First-principles data

Calculations on a neutral Ru atom interacting with a neutral Lu atom in vacuum (interaction energy as a fraction of the bare internuclear repulsion, lowest state identified) with scalar-relativistic r2SCAN (remark: not checked against measurements) yield a φ(r = 1.4 Å) of 0.000706, a φ(r = 1.5 Å) of 0.000379, a φ(r = 1.6 Å) of 0.000163, a φ(r = 1.8 Å) of -5.61e-05 and a φ(r = 2 Å) of -0.000156. With r²SCAN, we obtain for a Ge-on-In substitution in InN a Ge–N nearest-neighbour bond length for charge +1 of 1.92 Å and a displacement of Ge from the lattice site in charge state +1 of 0.01 Å.